We ran RPBE on a 5-atom Al cluster on Ru(0001), with a full layer of H in fcc hollows (lowest form found, unreacted with the surface) (remark: the same calculation in r2SCAN+rVV10 missed its lab check; a larger cell may hold a lower, longer shape; rests on an intact structure that is metastable against reacting with the surface) and found that its Eb/n relative to isolated adatoms (positive = attractive) is 0.49 eV, its detachment energy of one atom to an isolated adatom is 0.58 eV, its energy per atom relative to the bulk metal is 0.33 eV, its cluster binding energy per atom with respect to atoms in vacuum (> 0 if bound) is 2.83 eV and its energy to split into supported clusters of 3 and 2 atoms is 0.40 eV.

When adsorbed Ta cluster of size n = 3 on Si(111) whose top Si atoms each carry one H (energetically lowest form found, including reactive binding to the surface) is calculated with DFT (PBEsol) (remark: the same calculation in r2SCAN+rVV10 missed its lab check; it reacts with the surface, and a lower structure may well be missing), the Eb/n relative to isolated adatoms (positive = attractive) is 1.32 eV, the energy per atom relative to the bulk metal is 1.87 eV and the cluster binding energy per atom with respect to atoms in vacuum (> 0 if bound) is 7.06 eV.

When a 6-atom Pt cluster on bare cubic TaN(100), distorted (lowest form found, unreacted with the surface) is calculated with r²SCAN+rVV10 (remark: this method missed its lab check; the program warned about an electronic state; the slab's magnetism may be an artefact; a soft, vacancy-free slab, unlike the real crystal), the Eb/n relative to isolated adatoms (positive = attractive) is 0.83 eV and the detachment energy of one atom to an isolated adatom is 1.55 eV.

We ran rev-vdW-DF2 on a 2-atom Pt cluster on hydroxylated α-Al2O3(0001), with 15.3 bridging OH per nm² (lowest form found, unreacted with the surface) (remark: the same calculation in r2SCAN+rVV10 missed its lab check) and found that its Eb/n relative to isolated adatoms (positive = attractive) is 0.81 eV, its detachment energy of one atom to an isolated adatom is 1.63 eV and its energy per atom relative to the bulk metal is 3.05 eV.

When a 3-atom Ni cluster on α-cristobalite SiO2(101) with 4.9 F per nm² (lowest form found, unreacted with the surface) is calculated with rev-vdW-DF2 (remark: the same calculation in r2SCAN+rVV10 missed its lab check; an atom lies within the surface; includes the cost of raising sunken adatoms to the surface; rests on an intact structure that is metastable against reacting with the surface), the Eb/n relative to isolated adatoms (positive = attractive) is 1.03 eV and the detachment energy of one atom to an isolated adatom is 2.18 eV.

When W6 cluster adsorbed on monolayer MoSe2 (lowest total energy among the structures sampled, no cluster-surface reaction) is calculated with r²SCAN+rVV10 (remark: this method missed its lab check; rests on an intact structure that is metastable against reacting with the surface), the Eb/n relative to isolated adatoms (positive = attractive) is 3.36 eV, the detachment energy of one atom to an isolated adatom is 4.94 eV, the energy to split into supported clusters of 4 and 2 atoms is 6.52 eV and the energy to split into supported clusters of 3 and 3 atoms is 7.47 eV.

When Cu6/Cu(100) (lowest total energy among the structures sampled, no cluster-surface reaction) is calculated with r²SCAN+rVV10 (remark: this method missed its lab check; a larger cell may hold a lower, longer shape), the Eb/n relative to isolated adatoms (positive = attractive) is 0.39 eV, the detachment energy of one atom to an isolated adatom is 0.59 eV, the energy per atom relative to the bulk metal is 0.34 eV, the cluster binding energy per atom with respect to atoms in vacuum (> 0 if bound) is 3.80 eV, the energy to split into supported clusters of 4 and 2 atoms is 0.61 eV and the energy to split into supported clusters of 3 and 3 atoms is 0.72 eV.

We ran RPBE on Au_5 cluster on the clean Ti-terminated TiN(111) surface (lowest total energy among the structures sampled, no cluster-surface reaction) (remark: the same calculation in r2SCAN+rVV10 missed its lab check; the program warned about an electronic state; the slab's magnetism may be an artefact) and found that its Eb/n relative to isolated adatoms (positive = attractive) is -0.06 eV and its detachment energy of one atom to an isolated adatom is -0.24 eV.

When an adsorbed platinum cluster of 6 atoms on graphene (lowest total energy among the structures sampled, no cluster-surface reaction) is calculated with r²SCAN+rVV10 (remark: this method missed its lab check), the Eb/n relative to isolated adatoms (positive = attractive) is 1.97 eV, the detachment energy of one atom to an isolated adatom is 2.93 eV, the energy per atom relative to the bulk metal is 2.40 eV, the cluster binding energy per atom with respect to atoms in vacuum (> 0 if bound) is 3.71 eV, the energy to split into supported clusters of 4 and 2 atoms is 3.95 eV and the energy to split into supported clusters of 3 and 3 atoms is 3.65 eV.

When Ag3 cluster adsorbed on monolayer WS2 (lowest total energy among the structures sampled, no cluster-surface reaction) is calculated with rev-vdW-DF2 (remark: the same calculation in r2SCAN+rVV10 missed its lab check), the Eb/n relative to isolated adatoms (positive = attractive) is 0.74 eV, the detachment energy of one atom to an isolated adatom is 0.97 eV, the energy per atom relative to the bulk metal is 1.45 eV and the cluster binding energy per atom with respect to atoms in vacuum (> 0 if bound) is 1.31 eV.

We ran r²SCAN+rVV10 on Mg4 cluster on W(110) (lowest total energy among the structures sampled, no cluster-surface reaction) (remark: this method missed its lab check) and found that its Eb/n relative to isolated adatoms (positive = attractive) is 0.04 eV, its energy per atom relative to the bulk metal is -0.66 eV, its cluster binding energy per atom with respect to atoms in vacuum (> 0 if bound) is 2.47 eV and its energy to split into supported clusters of 2 and 2 atoms is 0.11 eV.

We ran DFT (PBEsol) on cluster of 6 In atoms on freestanding single-layer MoS2 with one S vacancy per 16 top-layer S sites (lowest total energy among the structures sampled, no cluster-surface reaction) (remark: the same calculation in r2SCAN+rVV10 missed its lab check; each separated part has a vacancy of its own; a larger cell may hold a lower, longer shape; the flat form isn't level) and found that its Eb/n relative to isolated adatoms (positive = attractive) is -0.25 eV, its detachment energy of one atom to an isolated adatom is -0.37 eV, its energy to split into supported clusters of 4 and 2 atoms is -0.73 eV and its energy to split into supported clusters of 3 and 3 atoms is -0.68 eV.